First-principles data

When KPbHgCl5 (space group C2/c, No. 15) is calculated with r2SCAN+rVV10, the Vzz(Hg) is -9.51 ×10²¹ V/m², the Hg quadrupolar asymmetry parameter ηQ is 1, the unsigned quadrupole coupling constant (QCC) of Hg is 89.0 MHz and the highest ν_NQR(Hg) is 51.4 MHz.

When SrPtAuBi2 (space group P21/m, No. 11) is calculated with r2SCAN+rVV10, the Vzz(Au) is -5.35 ×10²¹ V/m², the Au quadrupolar asymmetry parameter ηQ is 0.71, the unsigned quadrupole coupling constant (QCC) of Au is 70.8 MHz and the highest ν_NQR(Au) is 38.2 MHz.

When CrB-type ThIr is calculated with DFT (r2SCAN), the Vzz(Th) is -6.01 ×10²¹ V/m², the Th quadrupolar asymmetry parameter ηQ is 0.99, the unsigned quadrupole coupling constant (QCC) of Th is 452 MHz, the highest ν_NQR(Th) is 120 MHz, the Vzz(Ir) is -25.7 ×10²¹ V/m² and the Ir quadrupolar asymmetry parameter ηQ is 0.64.

When PdAuSb (space group I4mm, No. 107) is calculated with DFT (r2SCAN), the Vzz(Au) is -13.1 ×10²¹ V/m² and the Au quadrupolar asymmetry parameter ηQ is 0.00.

We ran DFT (r2SCAN) on V2Pd5Au (space group Pbam, No. 55) and found that its Vzz(Au) is -11.7 ×10²¹ V/m² and its Au quadrupolar asymmetry parameter ηQ is 0.01.

We ran DFT (r2SCAN) on AgTeSeO6 (space group C2/c) and found that its Vzz(Ag) is 5.43 ×10²¹ V/m², its Ag quadrupolar asymmetry parameter ηQ is 0.51, its Vzz(Te) is -9.60 ×10²¹ V/m², its Te quadrupolar asymmetry parameter ηQ is 0.42, its Vzz(Se) is -7.74 ×10²¹ V/m² and its Se quadrupolar asymmetry parameter ηQ is 0.16.

When HgFe(SCN)4 (space group I-4, No. 82) is calculated with DFT (r2SCAN), the Vzz(Hg) is 10.2 ×10²¹ V/m², the Hg quadrupolar asymmetry parameter ηQ is 0.59, the unsigned quadrupole coupling constant (QCC) of Hg is 95.6 MHz, the highest ν_NQR(Hg) is 50.5 MHz and the Fe quadrupolar asymmetry parameter ηQ is 0.07.

When Ca5Au2Ga2 (space group Cmce, No. 64) is calculated with DFT (r2SCAN), the Vzz(Au) is -2.98 ×10²¹ V/m², the Au quadrupolar asymmetry parameter ηQ is 0.69, the unsigned quadrupole coupling constant (QCC) of Au is 39.4 MHz and the highest ν_NQR(Au) is 21.2 MHz.

We ran DFT (r2SCAN) on Ti2PtAu (space group P4/mmm, No. 123) and found that its Vzz(Au) is -15.8 ×10²¹ V/m², its Au quadrupolar asymmetry parameter ηQ is 0.00, its unsigned quadrupole coupling constant (QCC) of Au is 210 MHz and its highest ν_NQR(Au) is 105 MHz.

We ran DFT (r2SCAN) on MgAgAu (space group Imm2, No. 44) and found that its Vzz(Au) is -9.21 ×10²¹ V/m², its Au quadrupolar asymmetry parameter ηQ is 0.34, its unsigned quadrupole coupling constant (QCC) of Au is 122 MHz and its highest ν_NQR(Au) is 62.1 MHz.

We ran DFT (r2SCAN) on La3Ni3Ga2 (space group Cmcm, No. 63) and found that its Vzz(Ga) is -4.19 ×10²¹ V/m², its Ga quadrupolar asymmetry parameter ηQ is 0.92, its unsigned quadrupole coupling constant (QCC) of Ga is 17.3 MHz and its highest ν_NQR(Ga) is 9.81 MHz.

We ran DFT (r2SCAN) on Pt6ZnGa8 (space group R-3, No. 148) and found that its Vzz(Pt) is -3.80 ×10²¹ V/m² and its Pt quadrupolar asymmetry parameter ηQ is 0.65.

We ran DFT (r2SCAN) on La4AuGe (space group Pnma, No. 62) and found that its Vzz(Au) is 15.0 ×10²¹ V/m², its Au quadrupolar asymmetry parameter ηQ is 0.12, its unsigned quadrupole coupling constant (QCC) of Au is 198 MHz and its highest ν_NQR(Au) is 99.2 MHz.

We ran DFT (r2SCAN) on SrCaAuAl (space group Amm2, No. 38) and found that its Vzz(Au) is 24.1 ×10²¹ V/m², its Au quadrupolar asymmetry parameter ηQ is 0.79, its unsigned quadrupole coupling constant (QCC) of Au is 319 MHz and its highest ν_NQR(Au) is 175 MHz.

We ran DFT (r2SCAN) on La2Pt3GaGe4 (space group P-4m2, No. 115) and found that its Vzz(La) is 4.22 ×10²¹ V/m².

When Ba3SrIn2 (space group Pmc21) is calculated with DFT (r2SCAN), the Vzz(Sr) is 1.15 ×10²¹ V/m², the Sr quadrupolar asymmetry parameter ηQ is 0.06, the unsigned quadrupole coupling constant (QCC) of Sr is 8.46 MHz and the highest ν_NQR(Sr) is 1.41 MHz.